Compound, Case, Method, Valence band maximum below the vacuum level [eV]
Zr₃Cl₄F₂, "isolated sheet, -1.5% uniaxial strain in its plane, at right angles to a shortest lattice vector", PBEsol, 4.0